Simulation summary

AgNb3O8 in Ibam
functional: HSE06
computed lowest direct bandgap: 3.04 eV
computed band gap with SOC: 3.00 eV

ErCs$_{3}$F$_{6}$ in #12
functional: HSE06
remark: 4f levels left out
computed lowest direct bandgap: 8.27 eV